Simulation summary

Compound, Space group, System, Method, Remark, Result
monoclinic AgAu4PdSn2, Pm, "ordering with Pm symmetry, 56% of pairs unlike", r2SCAN, -, DOS near EF (about ±0.4 eV) 0.320 states/eV per atom; total-energy difference E − E(ordered Pmm2) 2.646 meV per atom
tetragonal ZrGe5P8, I-4, -, r2SCAN, -, DOS near EF (about ±0.4 eV) 0.232 states/eV per atom
monoclinic Mn3IrRhSe8, Cm, external pressure of 1 GPa, r2SCAN, not the ground state, DOS near EF (about ±0.4 eV) 0.277 states/eV per atom; spin polarisation in the vicinity of the Fermi level 65.97 %; largest on-site spin moment 4.254 μ_B
HfCo2Sn, P42/mmc, -, PBEsol, -, DOS near EF (about ±0.4 eV) 0.781 states/eV per atom; spin polarisation in the vicinity of the Fermi level -15.03 %; largest on-site spin moment 0.635 μ_B; magnetocrystalline anisotropy energy E_MCA (positive favors an easy axis) -0.053 meV per atom; magnetocrystalline anisotropy energy density (positive for an easy axis) -0.572 MJ/m³; orbital magnetic moment of the most magnetic element 0.045 μ_B
tetragonal AgIn5, I4/mcm, external pressure of 3 GPa, r2SCAN+D3(BJ), doubtful, DOS near EF (about ±0.4 eV) 0.321 states/eV per atom
orthorhombic Zn5Ir6Al, Immm, [100] axis strained uniaxially by -1%, vdW-DF, -, DOS near EF (about ±0.4 eV) 0.691 states/eV per atom
monoclinic SnSTe, Cm, -, r2SCAN, -, DOS near EF (about ±0.4 eV) 0.230 states/eV per atom
orthorhombic TiIrSi, Pnma, -, r2SCAN+SOC, -, DOS near EF (about ±0.4 eV) 0.610 states/eV per atom